Simulation summary

At the DFT (PBEsol) level, α-hafnium metal (under an applied pressure of 3 GPa) shows an elastic constant C13 of 82.15 GPa, an elastic constant C33 of 221.4 GPa, an elastic constant C44 of 50.94 GPa, a Poisson's ratio (Hill average) of 0.301, a longitudinal speed of sound in a polycrystal of 3.776 km/s and a transverse speed of sound in a polycrystal of 2.014 km/s. Experiment gives Hf (P63/mmc) at ambient pressure a C44 of 55.7 GPa, a Poisson's ratio of 0.26 (293 K) and a longitudinal speed of sound of 3671 m/s. Experiment gives Hf (hcp, P63/mmc) at ambient pressure a C33 of 203.5 GPa (single crystal, 73 K, contains 4.1 mass% Zr) and a transverse speed of sound of 2000 m/s, or 2 km/s. Experiment gives Hf (hexagonal, P63/mmc) at ambient pressure a C13 of 66 GPa (single crystal, 298 K).